WVCsO6 (P1, no. 1) by r2SCAN meta-GGA (remark: without LO-TO splitting) => top optical phonon 970 cm-1